Calculated properties

| Crystal | System | Theory | Remark | Removal energy (at the easiest site found, with any ligands taken from the surface) [eV] |
|---|---|---|---|---|
| F/Ag(111) with 13.9 F atoms nm⁻² adsorbed on the originally clean surface | removal of one surface atom as Ag(g), surface unit cell of 0.86 nm² | RPBE//r2SCAN+rVV10 | not checked against measurements; a rebuilt layer, which a real surface needn't reach; an upper bound | 2.05 |
| Si(111):OH (1 ML OH on the top Si atoms) after substitution of 5.2 OH nm⁻² by Cl | removal of one surface atom as SiCl4(g), surface unit cell of 1.15 nm² | HSE06//r2SCAN+rVV10 | not checked against measurements; an upper bound | 6.13 |
| (111)-oriented bixbyite-phase In2O3 with HBr adsorbed on its previously bare surface at an areal density of 5.1 nm⁻² | removal of one surface atom as H2O(g), surface unit cell of 1.78 nm² | HSE06//r2SCAN+rVV10 | not checked against measurements; a rebuilt layer, which a real surface needn't reach; an upper bound | 1.04 |
| reorganized form of the bare monoclinic ZrO2 (001) facet after HCl adsorption to a coverage of 8.4 nm⁻² | removal of one surface atom as H2O(g), surface unit cell of 1.07 nm² | RPBE//r2SCAN+rVV10 | not checked against measurements; a rebuilt layer, which a real surface needn't reach; an upper bound | 0.83 |
| initially bare monoclinic WO3(001), after replacing 2.8 O per nm² by 2 Br each | removal of one surface atom as WO2Br2(g), 1.08 nm² cell | r2SCAN+rVV10 | not checked against measurements; an upper bound | 3.70 |
| initially adsorbate-free CoSi2(111) with an outermost Si-Co-Si trilayer, bearing 12.8 adsorbed S atoms per nm² | removal of one surface atom as Co(g), surface unit cell of 1.10 nm² | RPBE//r2SCAN+rVV10 | not checked against measurements; a rebuilt layer, which a real surface needn't reach; an upper bound | 5.50 |
| Br/W(110) with 7.1 Br atoms nm⁻² adsorbed on the originally clean surface | removal of one surface atom as W(g), surface unit cell of 0.85 nm² | rev-vdW-DF2//r2SCAN+rVV10 | not checked against measurements; an upper bound | 9.66 |
| Cu2O(111), bare before modification, with each of 2.4 O per nm² replaced by 2 Cl | removal of one surface atom as CuCl(g), surface unit cell of 1.24 nm² | rev-vdW-DF2//r2SCAN+rVV10 | not checked against measurements; a rebuilt layer, which a real surface needn't reach; an upper bound; its electronic state is in doubt | 2.56 |
| HF/SnO2(110) (rutile, 2.3 molecules nm⁻² adsorbed on the clean surface) | removal of one surface atom as H2O(g), surface unit cell of 1.29 nm² | HSE06//r2SCAN+rVV10 | not checked against measurements; an upper bound; sensitive to the slab's thickness | 3.47 |
| Br/Ru(10-10) with 1.1 Br atoms nm⁻² adsorbed on the originally clean surface | removal of one surface atom as Ru(g), surface unit cell of 0.92 nm² | RPBE//r2SCAN+rVV10 | not checked against measurements; an upper bound; its electronic state is in doubt; r2SCAN+rVV10's magnetism here may be an artefact | 7.12 |
| (10-10) surface of GaN, capped with one NH2 per top-layer Ga and one H per top-layer N, in which 4.1 NH2 per nm² have been replaced by Br | removal of one surface atom as GaBr3(g), surface unit cell of 0.99 nm² | r2SCAN+rVV10 | not checked against measurements; an upper bound | 9.09 |
| O-substituted ZrN(100) (4.8 N per nm² replaced, starting from the bare surface) | removal of one surface atom as NO(g), surface unit cell of 0.84 nm² | RPBE//r2SCAN+rVV10 | not checked against measurements; an upper bound | 9.26 |
| Ge(111)-H surface with 6.4 nm⁻² of additional adsorbed H on top of one H per top Ge atom | removal of one surface atom as GeH4(g), surface unit cell of 1.25 nm² | RPBE//r2SCAN+rVV10 | not checked against measurements; a rebuilt layer, which a real surface needn't reach; an upper bound | 0.43 |
| AlN(0001) with every outermost Al singly capped (OH:H2O = 3:1), after adsorptive uptake of 8.0 HCl nm⁻² | removal of one surface atom as AlCl3(g), surface unit cell of 1.00 nm² | r2SCAN+rVV10 | not checked against measurements; a rebuilt layer, which a real surface needn't reach; an upper bound; the polar slab has an unscreened field; the starting surface has a lower form | 3.36 |
| reconstructed hydroxylated hexagonal La2O3(0001) with OH groups after adsorption of 5.0 HF/nm² | removal of one surface atom as H2O(g), surface unit cell of 1.20 nm² | rev-vdW-DF2//r2SCAN+rVV10 | not checked against measurements; a rebuilt layer, which a real surface needn't reach; an upper bound | 1.59 |
| initially bare GaAs(110), after adsorbing 13.3 F per nm² | removal of one surface atom as GaF3(g), 1.35 nm² cell | RPBE//r2SCAN+rVV10 | not checked against measurements; a rebuilt layer, which a real surface needn't reach; an upper bound | 0.60 |
| initially bare α-Al2O3(1-102), after adsorbing 6.6 HF per nm² | removal of one surface atom as H2O(g), 1.22 nm² cell | rev-vdW-DF2//r2SCAN+rVV10 | not checked against measurements; an upper bound | 2.62 |
| tetragonal SrTiO3(001) (TiO2 termination), clean at the outset, carrying 14.9 adsorbed HCl per nm² | removal of one surface atom as TiCl4(g), surface unit cell of 1.21 nm² | RPBE//r2SCAN+rVV10 | not checked against measurements; a rebuilt layer, which a real surface needn't reach; an upper bound | -0.37 |
| amorphous Si2N2O whose surface holds 1.7 NH2, 3.4 OH and 3.4 NH per nm², following adsorption of 5.1 HCl per nm² | removal of one surface atom as SiCl4(g), surface unit cell of 1.18 nm² | HSE06//r2SCAN+rVV10 | not checked against measurements; a rebuilt layer, which a real surface needn't reach; an upper bound; one patch of a glass that a learned potential made; the starting surface has a lower form | 7.33 |
| diamond(111), with one H on each top C atom, after replacing 9.1 H per nm² by F | removal of one surface atom as CF(g), surface unit cell of 0.88 nm² | HSE06//r2SCAN+rVV10 | not checked against measurements; an upper bound | 9.78 |
| initially bare α-quartz SiO2(0001), closed by siloxane bridges, after adsorbing 7.0 HBr per nm² | removal of one surface atom as SiBr4(g), 1.44 nm² cell | RPBE//r2SCAN+rVV10 | not checked against measurements; a rebuilt layer, which a real surface needn't reach; an upper bound | 4.55 |
| I/Rh(111) with 4.0 I atoms nm⁻² adsorbed on the originally clean surface | removal of one surface atom as RhI3(g), surface unit cell of 0.75 nm² | RPBE//r2SCAN+rVV10 | not checked against measurements; an upper bound; its electronic state is in doubt; r2SCAN+rVV10's magnetism here may be an artefact | 6.38 |
| Si0.5Ge0.5(100)-(2×1) with one H per dimer atom, after adsorption of 3.3 HCl per nm² | removal of one surface atom as GeH2(g), surface unit cell of 1.23 nm² | RPBE//r2SCAN+rVV10 | not checked against measurements; a rebuilt layer, which a real surface needn't reach; an upper bound; one random arrangement of the alloy | 1.90 |
| β-Si3N4(0001) with 6.0 OH and 6.0 NH per nm², after adsorbing 5.3 HF per nm² | removal of one surface atom as NH3(g), 1.50 nm² cell | HSE06//r2SCAN+rVV10 | not checked against measurements; a rebuilt layer, which a real surface needn't reach; an upper bound; the starting surface has a lower form | 0.52 |
| F/4H-SiC(11-20) at 29.8 F per nm², starting from the bare surface | removal of one surface atom as SiF3(g), surface unit cell of 1.07 nm² | RPBE//r2SCAN+rVV10 | not checked against measurements; a rebuilt layer, which a real surface needn't reach; an upper bound | -0.71 |
| InP(110) + 2.7 I/nm² (adsorbed on the bare surface) | removal of one surface atom as InI3(g), surface unit cell of 1.47 nm² | RPBE//r2SCAN+rVV10 | not checked against measurements; a rebuilt layer, which a real surface needn't reach; an upper bound | 2.74 |
| hydroxylated β-Ga2O3(010), with 5.8 terminal OH and 5.8 bridging OH per nm², after adsorbing 2.9 HF per nm² | removal of one surface atom as GaF3(g), 1.37 nm² cell | rev-vdW-DF2//r2SCAN+rVV10 | not checked against measurements; an upper bound; the starting surface has a lower form | 4.66 |
| S/Au(100) with 0.7 S atoms nm⁻² adsorbed on the originally clean surface | removal of one surface atom as Au(g), surface unit cell of 1.34 nm² | r2SCAN+rVV10 | not checked against measurements; an upper bound | 4.09 |
| initially bare Pd(111), after adsorbing 15.3 O per nm² | removal of one surface atom as PdO(g), 0.79 nm² cell | r2SCAN+rVV10 | not checked against measurements; a rebuilt layer, which a real surface needn't reach; an upper bound; its electronic state is in doubt; r2SCAN+rVV10's magnetism here may be an artefact | 5.62 |